Q: What does r2SCAN meta-GGA give for Ti4C2PSe (space group P-6m2)?
A: The formation energy is -1.21 eV per atom.